Computed values

| formula | symmetry | case | functional | lowest optical phonon at the zone centre (negative if imaginary) [cm⁻¹] |
|---|---|---|---|---|
| tetragonal ordered TaSi1.5Ge0.5C2 | I-4m2 | ε_biax = -1.5% in the (110) plane | PBEsol | 48.49 |